Rb$_2$Zn$_3$O$_4$ (C2/c), (010) surface plane by r2SCAN => surface energy γ 0.47 J/m2